Computed values

Q: What does r2SCAN+rVV10 give for the (21-30) surface plane of SnIr<sub>2</sub>Sb [P-6m2]?
A: The surface formation energy is 1.7 J/m^2.

Q: What does DFT-r2SCAN give for the (21-31) surface plane of Hg<sub>3</sub>Rh<sub>2</sub>Sc<sub>3</sub> [P-62m]?
A: The surface formation energy is 1.2 J/m^2.

Task: estimate the DFT-r2SCAN result for the (22-1) surface of clinopyroxene CaZnGe2O6 [C2/c].
Answer: surface formation energy 1.0 J/m^2

Task: estimate the r2SCAN+rVV10 result for the (20-1) surface plane of moganite (SiO<sub>2</sub>) [C2/c].
Answer: surface formation energy 1.4 J/m^2
In experiments on SiO2 (phase not stated), the mean surface energy is 0.2577 J/m² (powder, filler surface in air, sum of dispersion and polar components, gravimetric wetting measurement).

Task: estimate the DFT-r2SCAN result for the (100) surface plane of HgAg<sub>2</sub>SiSe<sub>2</sub>S<sub>2</sub> [C2].
Answer: surface formation energy 0.3 J/m^2

Task: estimate the DFT-r2SCAN result for the (230) surface plane of Cu<sub>2</sub>AgPS<sub>4</sub> [Pmn2<sub>1</sub>] (remark: perhaps lowered by a distortion).
Answer: surface formation energy 0.3 J/m^2

Task: estimate the r2SCAN+rVV10 result for the (102) surface plane of roquesite (InCuS<sub>2</sub>).
Answer: surface formation energy 0.7 J/m^2

Q: What does r2SCAN+rVV10 give for the (20-1) surface plane of BiY<sub>3</sub>S<sub>6</sub> [P2<sub>1</sub>/m]?
A: The surface formation energy is 0.7 J/m^2.

Task: estimate the r2SCAN+rVV10 result for the (112) surface plane of Cu<sub>2</sub>GeTeS<sub>2</sub> [Imm2] (remark: may be polar).
Answer: surface formation energy 0.6 J/m^2

Task: estimate the DFT-r2SCAN result for the (321) surface plane of c-Zr<sub>3</sub>N<sub>4</sub>.
Answer: surface formation energy 2.0 J/m^2

Task: estimate the DFT-r2SCAN result for the (11-1) surface plane of BiCu<sub>4</sub>Al<sub>3</sub>S<sub>8</sub>O<sub>32</sub> [C2/m].
Answer: surface formation energy 0.3 J/m^2

Task: estimate the DFT-r2SCAN result for the (0001) surface plane of Zn<sub>3</sub>Pt<sub>2</sub>Gd [P6/mmm].
Answer: surface formation energy 1.5 J/m^2

Q: What does DFT-r2SCAN give for the (101) surface plane of WV [Cmmm]?
A: The surface formation energy is 3.4 J/m^2.

Q: What does r2SCAN+rVV10 give for the (10-10) surface plane of SnY<sub>3</sub>N<sub>2</sub> [P6<sub>3</sub>/mmc]?
A: The surface formation energy is 1.3 J/m^2.

Q: What does DFT-r2SCAN give for the (10-3) surface plane of Bi<sub>3</sub>AsSe<sub>3</sub> [P2<sub>1</sub>/m]?
A: The surface formation energy is 0.2 J/m^2.

Task: estimate the DFT-r2SCAN result for the (001) surface plane of Pd<sub>6</sub>HfPr [P4/mmm].
Answer: surface formation energy 1.5 J/m^2

Q: What does r2SCAN+rVV10 give for the (211) surface plane of Th3P4-type La<sub>3</sub>Te<sub>4</sub>?
A: The surface formation energy is 0.7 J/m^2.

Task: estimate the DFT-r2SCAN result for the (112) surface of Rh2HfIn [I4/mmm].
Answer: surface formation energy 1.6 J/m^2

Task: estimate the r2SCAN+rVV10 result for the (232) surface plane of SnCdGeAsP [P1].
Answer: surface formation energy 0.8 J/m^2

Task: estimate the r2SCAN+rVV10 result for the (011) surface plane of Cs<sub>5</sub>P<sub>2</sub>I<sub>2</sub> [Cmce] (remark: perhaps lowered by a distortion).
Answer: surface formation energy 0.2 J/m^2

Q: What does DFT-r2SCAN give for the (103) surface of Hf2Rh3Cd [P4/mmm]?
A: The surface formation energy is 1.8 J/m^2.

Task: estimate the r2SCAN+rVV10 result for the (010) surface plane of Cd<sub>3</sub>RhK [Imma].
Answer: surface formation energy 0.8 J/m^2

Q: What does DFT-r2SCAN give for the (110) surface plane of Ni<sub>3</sub>Th<sub>3</sub>As<sub>4</sub> [I-43d] (no spin) (remark: may be polar)?
A: The surface formation energy is 1.6 J/m^2.

Q: What does r2SCAN+U+rVV10 give for the (100) surface of MgCr2O4 [Fd-3m] (remark: may be polar)?
A: The surface formation energy is 2.3 J/m^2.